Within AM05, RbKSe (P4/nmm) (remark: doubtful) is found to have a directional harmonic mean hole mass ⟨1/m_h*⟩⁻¹ of 1.644 m₀.

BaY2O2 (I4/mmm) was studied in DFT-PBEsol (remark: without LO-TO splitting), where its highest Γ-point phonon frequency equals 491 cm^-1.

ordered Ba0.5Sr1.5Zn (P4mm) was studied in HISS, where its electronic DOS in a window of about ±0.2 eV centered on the Fermi energy equals 0.820 states/eV per atom.

ordered Ba0.25Ca0.75Se (P4/mmm) was studied in DD-RSH-CAM, where its calculated bandgap equals 3.50 eV.